| compound | space group | method | result |
|---|---|---|---|
| orthorhombic Na$_{2}$Ge$_{2}$O$_{5}$ | #61 | r2SCAN | E$_{f}$ -1.90 eV/atom |
| CdV2F12 | P21 | r2SCAN+U+rVV10 | E$_{f}$ -2.74 eV/atom |
| rhombohedral Te$_{4}$O$_{9}$ | #148 | r2SCAN+rVV10 | net magnetic moment μ 0.00 μB per atom |
| LiBeAl3Si33C36 | Cm | r2SCAN | E$_{compound}$ − E$_{competing}$ phases 37 meV per atom; crystal binding energy relative to isolated atoms 6.26 eV/atom |